| Formula | Space group | Case | Method | Dilatation ΔV/V [%] |
|---|---|---|---|---|
| wurtzite AlN | P63mc | at 20 GPa | GGA-PBEsol | -8.093 |
| ordered Cd0.5Zn0.5Se | P-4m2, #115 | under 6 GPa | GGA-PBEsol | -8.111 |
| 3R-CuAlO2 | - | under 8 GPa | GGA-PBEsol | -4.146 |
| TiP-type ZrAs | - | under 16 GPa | r²SCAN | -9.816 |
| alpha-Ga2O3 | R-3c | at 12 GPa | GGA-PBEsol | -4.823 |
| CaC2 | I4/mmm | at 15 GPa | GGA-PBEsol | -16.07 |
| nitratine (NaNO3) | - | under 5 GPa | r²SCAN | -10.45 |
| wurtzite GaN | - | under 6 GPa | GGA-PBEsol | -2.898 |
| rhombohedral perovskite LaAlO3 | - | under 2 GPa | GGA-PBEsol | -0.989 |
| gamma-TiAl | - | under 5 GPa | GGA-PBEsol | -3.767 |
| delafossite CuInO2 | - | under 1.5 GPa | GGA-PBEsol | -1.269 |